Simulation summary

| Crystal | Case | Method | Remark | ⁹¹Zr isotropic hyperfine coupling constant [MHz] |
|---|---|---|---|---|
| monoclinic O2Zr | carbon–chlorine complex (C(O)–Cl(O)), charge 0, spin 1/2, on the O site with 4 Zr at a mean 2.21 Å and the O site with 3 Zr at a mean 2.09 Å, about C1 symmetry, nucleus: Zr with 6 O at 2.07 to 2.36 Å and 1 C at 2.21 Å, 2.21 Å from the atom with the most spin | PBEsol on HSE06 geometries | this charge is never the stable one; the isotropic part is numerically unsure by about 3 MHz; the isotropic part lacks core polarization | -97.8 |